Simulation summary

Ba4ZrTi3O12 (space group I4mm) by r2SCAN meta-GGA -> effective mass of electrons in the (001) plane 0.50 m₀, electron m* (∥ c) 8.3 m₀
LiCaGdSe3 (space group C2/m, No. 12) by r2SCAN meta-GGA -> effective electron mass in the b direction 0.28 m₀, electron m* (∥ c) 0.39 m₀, electron effective mass m* parallel to the reciprocal axis a* 1.2 m₀
Cs3BiBr6 (space group P42/m) by r²SCAN+rVV10 -> effective mass of electrons in the (001) plane 1.5 m₀, electron m* (∥ c) 0.45 m₀
TlFeMo2O8 (space group Pnma, No. 62) by r²SCAN+U -> effective electron mass in the b direction 7.7 m₀
AuInS2 (space group P21, No. 4) by r²SCAN+rVV10 -> electron effective mass along a direction 2° from [100] 0.28 m₀, effective electron mass in the b direction 0.47 m₀, electron effective mass along a direction 2° from the reciprocal axis c* 10 m₀
KLi4AlO4 (space group P21/c, No. 14) by r2SCAN meta-GGA -> electron effective mass in a direction tilted 6 degrees from the c axis 0.60 m₀, electron mass transverse to that direction 0.55 m₀
Ca3In2P4 (space group Pnnm, No. 58) by r2SCAN meta-GGA -> electron m* (∥ c) 0.17 m₀, conduction-band effective mass along a 1.6 m₀, effective electron mass in the b direction 1.6 m₀
Na3Y2CrO6 (space group C2/m) by r²SCAN+U -> effective electron mass at 3° to the [101] direction 1.5 m₀, effective electron mass in the b direction 3.8 m₀, effective electron mass at 2° to the [10−1] direction 7.0 m₀
Ra3CaF8 (space group I4/mmm) by r2SCAN meta-GGA -> effective mass of electrons in the (001) plane 0.51 m₀, electron m* (∥ c) 0.56 m₀
NaLiPbCl4 (space group Imma, No. 74) by r²SCAN+rVV10 -> conduction-band effective mass along a 0.48 m₀, effective electron mass in the b direction 1.3 m₀, electron m* (∥ c) 2.3 m₀
CsBaAs3 (space group C2/m) by r²SCAN+rVV10 -> effective electron mass in the b direction 0.31 m₀, electron effective mass along a direction 12° from the reciprocal axis c* 2.6 m₀, electron effective mass along a direction 12° from [100] 3.6 m₀
Li2V2(PO4)3 (space group P21/c, No. 14) by r²SCAN+U -> electron effective mass along a direction 4° from [100] 8.3 m₀, electron effective mass along a direction 4° from the reciprocal axis c* 38 m₀
C28H28Cu2I2N6S2 (space group P-1, No. 2) by r²SCAN+rVV10 -> electron effective mass in a direction tilted 16 degrees from the c axis 20 m₀
MgMnP2O7 (space group P-1, No. 2) by r²SCAN+U -> effective electron mass at 21° to the [11−1] direction 0.50 m₀, effective electron mass at 15° to the [011] direction 0.52 m₀, effective electron mass at 10° to the [1−11] direction 0.56 m₀
SrCuScTeS2 (space group Cmcm, No. 63) by r2SCAN meta-GGA -> conduction-band effective mass along a 0.44 m₀, electron m* (∥ c) 1.5 m₀, effective electron mass in the b direction 3.6 m₀
C9H12Br2CuN4O3 (space group P-1, No. 2) by r²SCAN+rVV10 -> conduction-band effective mass along a 17 m₀
Rb4CdCl6 (space group R-3c, No. 167) by r²SCAN+rVV10 -> effective mass of electrons in the (001) plane 0.52 m₀, electron m* (∥ c) 0.50 m₀
ZnZrCl6 (space group P-31c) by r²SCAN+rVV10 -> effective mass of electrons in the (001) plane 2.8 m₀, electron m* (∥ c) 12 m₀
wurtzite BeO (space group P63mc, No. 186) by r2SCAN meta-GGA -> effective mass of electrons in the (001) plane 0.63 m₀, electron m* (∥ c) 0.55 m₀
Zn2InSbO6 (space group R3, No. 146) by r2SCAN meta-GGA -> effective mass of electrons in the (001) plane 0.24 m₀, electron m* (∥ c) 0.23 m₀
SrMn2P2 (space group I4/mmm, No. 139) by r2SCAN meta-GGA -> effective mass of electrons in the (001) plane 1.2 m₀, electron m* (∥ c) 0.62 m₀
NZP-type NaZr2(AsO4)3 by r2SCAN meta-GGA -> effective mass of electrons in the (001) plane 3.0 m₀, electron m* (∥ c) 2.1 m₀
vaterite-type YBO3 (space group C2/c, No. 15) by r2SCAN meta-GGA -> electron effective mass along a direction 16° from the reciprocal axis c* 1.3 m₀, electron effective mass along a direction 16° from [100] 1.7 m₀, effective electron mass in the b direction 3.0 m₀
TiV2MoO6 (space group R3, No. 146) by r²SCAN+U -> effective mass of electrons in the (001) plane 16 m₀
LiTlSrO3 (space group P21/m) by r2SCAN meta-GGA -> effective electron mass at 12° to the a* axis 0.34 m₀, effective electron mass in the b direction 0.36 m₀, electron effective mass in a direction tilted 12 degrees from the c axis 0.44 m₀
HoYAc2O6 (space group P21/c) by r2SCAN meta-GGA -> electron effective mass perpendicular to the ab plane 0.35 m₀, effective electron mass in the b direction 0.38 m₀, conduction-band effective mass along a 0.39 m₀
Li3In(BO3)2 (space group P21/c, No. 14) by r2SCAN meta-GGA -> effective electron mass at 29° to the [101] direction 0.54 m₀, effective electron mass at 15° to the [10−1] direction 0.67 m₀, effective electron mass in the b direction 0.70 m₀
CaCuScTe2Se (space group Cmcm, No. 63) by r2SCAN meta-GGA -> conduction-band effective mass along a 0.39 m₀, effective electron mass in the b direction 0.84 m₀, electron m* (∥ c) 1.1 m₀
Na2RhH5 (space group Pnma) by r2SCAN meta-GGA -> effective electron mass in the b direction 0.40 m₀, conduction-band effective mass along a 1.1 m₀, electron m* (∥ c) 4.1 m₀
C12H8O10P2W2 (space group P-1, No. 2) by r²SCAN+rVV10 -> effective electron mass at 2° to the [10−1] direction 2.0 m₀, me* at 6° from the (010) plane normal 3.8 m₀, electron effective mass along a direction 23° from [100] 8.3 m₀
V3SCl7 (space group Cm) by r²SCAN+U+rVV10 -> effective electron mass at 17° to the [101] direction 9.2 m₀, effective electron mass in the b direction 38 m₀
CsTlRe2O8 (space group P-3m1, No. 164) by r²SCAN+rVV10 -> effective mass of electrons in the (001) plane 2.6 m₀, electron m* (∥ c) 2.5 m₀